Calculated properties

We ran GLLB-SC on rhombohedral Bi2Se3 (R-3m) and found that its computed smallest direct gap is 0.635 eV. Experiment gives it a band gap of 0.27 eV (tetradymite, 298 K).